Computed values

Formula & Space group & Method & Remark & Magnetic moment [μB per atom] \\
\hline
Mn$_2$V$_3$GaS$_8$ & R$\bar{3}$m, no. 166 & HISS & not the ground state & 1.14 \\